Computed values

rhombohedral CsO3Sb in R-3, #148 | HSE06 hybrid DFT | theoretical band gap E_g: 4.27 eV
tetragonal BiHfIr2ScTe in I-4, #82 | r2SCAN meta-GGA | theoretical band gap E_g: 0.00 eV
trigonal Bi6PtTe2 in P-3m1, #164 | r²SCAN+D4 | theoretical band gap E_g: 0.00 eV
tetragonal MgNb2O3Ta in P4/mmm, #123 | r2SCAN meta-GGA | theoretical band gap E_g: 0.00 eV
orthorhombic Co2Fe2Ge3Li2Ti3 in Imm2, #44 | HSE06 hybrid DFT | theoretical band gap E_g: 1.24 eV
orthorhombic CdCs2HgMgTe4 in I222, #23 | HSE06 hybrid DFT | theoretical band gap E_g: 2.35 eV
rhombohedral Al3GaZn3 in R-3, #148 | r2SCAN meta-GGA | theoretical band gap E_g: 0.00 eV
trigonal Cu2Hf4Pt4SbScSn5Sr in P3m1, #156 | HSE06 hybrid DFT (remark: without spin-orbit coupling) | theoretical band gap E_g: 0.07 eV